Computed values

We ran r2SCAN on interstitial O in amorphous InGaZnO4 of low density (4.75 g/cm³) (at a site where it rests at charge 0 as a peroxide ion, with O bonded to Ga at 1.90 Å, In at 2.28 Å, and O bonded to Zn at 2.15 Å, In at 2.25 Å, In at 2.26 Å) (remark: a learned potential made the glass; not checked against measurements, and a related check on crystals missed; the RPA puts such levels lower in energy; one site in one model; includes a lasting rearrangement of the glass) and found that its (0/−2) level's depth below the conduction band minimum is 0.96 eV.